With r2SCAN+D3(BJ), we obtain for SnPtSSe3 in P3m1 a V/N of 23 A^3/atom.
Calculations on Na2YScSe4 (sodium yttrium scandium selenide) in P2/m with DFT-HSE06 yield an incompressibility of 43 GPa.